Simulation summary

Be3AlAsTe3 (P3m1), interstitial H by the study of a defect (r²SCAN+rVV10, against HSE06's band edges) → E_f(defect) at EF = (EV + EC)/2 for the most favorable chemical potentials 1.39 eV
rock-salt MgS, substitutional nitrogen impurity at the sulfur site (NS) by the study of a defect (r²SCAN, against HSE06's band edges) → E_f(defect) at EF = (EV + EC)/2 for the most favorable chemical potentials 1.08 eV